Task: estimate the PBEsol result for a (0001) film of RuIr (about 9 Å thick ({0001} on the underlying hexagonal axes), with Co for the outermost Ir).
Answer: DOS within ~0.2 eV of EF 1.331 states/eV per atom, spin polarization near the Fermi level -33.42 % and largest local magnetic moment (spin contribution) 1.611 Bohr magnetons

Task: estimate the r2SCAN result for trigonal YLa (P3m1).
Answer: DOS within ~0.2 eV of EF 1.496 states/eV per atom and avg. Fermi velocity vF 2.293 10⁵ m/s

Task: estimate the PBE result for an orthorhombic CdMg₂(0 0 1) slab (Cmcm) (7.6 Å film).
Answer: DOS within ~0.2 eV of EF 0.455 states/eV per atom

Task: estimate the r2SCAN result for Fe3Ge2 (P-6m2).
Answer: DOS within ~0.2 eV of EF 0.535 states/eV per atom, spin polarization near the Fermi level -33.75 % and largest local magnetic moment (spin contribution) 2.544 Bohr magnetons

Q: What does optB88-vdW give for a thin (11-20)-oriented layer of WP (about 10 Å thick, with Sb for the outermost P)?
A: The DOS within ~0.2 eV of EF is 0.679 states/eV per atom.

Q: What does PBE give for a Pt2Mo-type Ni₂V(0 1 0) slab (3.6 Å film)?
A: The DOS within ~0.2 eV of EF is 1.553 states/eV per atom, the spin polarization near the Fermi level is 2.20 % and the largest local magnetic moment (spin contribution) is 1.123 Bohr magnetons.

Q: What does PBEsol give for the (010) surface of NaHfGa8 (C2/m) (6.7 Å film)?
A: The DOS within ~0.2 eV of EF is 0.472 states/eV per atom.

Task: estimate the LDA result for the (010) surface of TiVWN3 (Amm2) (8.5 Å film).
Answer: DOS within ~0.2 eV of EF 0.543 states/eV per atom

Q: What does PBE give for a hcp Ag(0001) slab (P6₃/mmc) (7.1 Å film) (remark: doubtful)?
A: The DOS within ~0.2 eV of EF is 0.297 states/eV per atom.

Q: What does LDA give for monoclinic SnZrSe₂Te₂ (P2/m)?
A: The DOS within ~0.2 eV of EF is 0.401 states/eV per atom.

Q: What does PBE give for rhombohedral TaSiC₂ (R3m)?
A: The DOS within ~0.2 eV of EF is 0.390 states/eV per atom and the avg. Fermi velocity vF is 3.632 10⁵ m/s.

Task: estimate the PBE+D3(BJ) result for a freestanding sheet of tetragonal CuSr₂O₂I₂ (I4/mmm) (1 layer) (remark: doubtful).
Answer: DOS within ~0.2 eV of EF 0.136 states/eV per atom

Task: estimate the PBE result for the (100) surface of Ta5VC6 (C2/m) (6.6 Å film).
Answer: DOS within ~0.2 eV of EF 0.401 states/eV per atom

Q: What does PBE give for an alpha-Pt₂Si(1 0 0) slab (3.9 Å film) (remark: doubtful)?
A: The DOS within ~0.2 eV of EF is 0.422 states/eV per atom.

Q: What does PBE give for the (101) surface of KFe2As2 (I4/mmm) (3.6 Å film)?
A: The DOS within ~0.2 eV of EF is 0.665 states/eV per atom, the spin polarization near the Fermi level is -73.90 % and the largest local magnetic moment (spin contribution) is 2.157 Bohr magnetons.

Task: estimate the PBE result for an orthorhombic ordered PdSn₀.₅Ge₀.₅(1 0 0) slab (Pmn2₁) (3.6 Å film) (remark: doubtful).
Answer: DOS within ~0.2 eV of EF 0.777 states/eV per atom

Q: What does r2SCAN give for a monoclinic ordered Ga₀.₅Al₀.₅Sb(0 1 0) slab (Cm) (11.2 Å film)?
A: The DOS within ~0.2 eV of EF is 0.266 states/eV per atom.

Q: What does PBE give for a B1 VC(0 0 1) slab (18.5 Å film)?
A: The DOS within ~0.2 eV of EF is 0.544 states/eV per atom.

Q: What does PBEsol give for a thin (100)-oriented layer of RuO₂ (about 11 Å thick)?
A: The DOS within ~0.2 eV of EF is 0.586 states/eV per atom.

Q: What does PBE give for a WC-type NbN(11-20) slab (7.4 Å film)?
A: The DOS within ~0.2 eV of EF is 0.578 states/eV per atom.

Q: What does PBE give for tetragonal ordered W₀.₅Mo₀.₅Si₂ (P4/mmm)?
A: The DOS within ~0.2 eV of EF is 0.092 states/eV per atom.

Q: What does PBEsol give for an orthorhombic VTa₂C₃(0 1 0) slab (Immm) (10.9 Å film)?
A: The DOS within ~0.2 eV of EF is 0.448 states/eV per atom.

Task: estimate the PBE result for a thin (111)-oriented layer of Al (about 12 Å thick, with Ti for the outermost Al).
Answer: DOS within ~0.2 eV of EF 0.821 states/eV per atom, spin polarization near the Fermi level 26.29 % and largest local magnetic moment (spin contribution) 0.686 Bohr magnetons

Q: What does r2SCAN give for trigonal AlCaAs (P3m1)?
A: The DOS within ~0.2 eV of EF is 0.064 states/eV per atom.

Task: estimate the LDA result for the (11-20) surface of AlBNSb (R3m) (5.1 Å film).
Answer: DOS within ~0.2 eV of EF 0.232 states/eV per atom

Q: What does PBE give for the (010) surface of Hf2CN (C2/m) (8.1 Å film) (remark: doubtful)?
A: The DOS within ~0.2 eV of EF is 0.349 states/eV per atom.

Q: What does PBEsol give for L12 Pt3Zn (Pm-3m)?
A: The DOS within ~0.2 eV of EF is 0.889 states/eV per atom and the avg. Fermi velocity vF is 4.105 10⁵ m/s.

Task: estimate the LDA result for hexagonal Pt₂Si₃ (P6₃/mmc).
Answer: DOS within ~0.2 eV of EF 0.316 states/eV per atom

Task: estimate the r2SCAN+D4 result for a freestanding sheet of vulcanite (CuTe) (3 layers).
Answer: DOS within ~0.2 eV of EF 0.347 states/eV per atom

Q: What does PBEsol give for a hexagonal MoN(10-10) slab (P6₃/mmc) (12.3 Å film)?
A: The DOS within ~0.2 eV of EF is 0.521 states/eV per atom.

Task: estimate the LDA result for a freestanding sheet of monoclinic GeTe₃S (Cm) (2 layers).
Answer: DOS within ~0.2 eV of EF 0.302 states/eV per atom

Q: What does PBE give for the (101) surface of tetragonal WSi2 (I4/mmm) (5.9 Å film)?
A: The DOS within ~0.2 eV of EF is 0.639 states/eV per atom.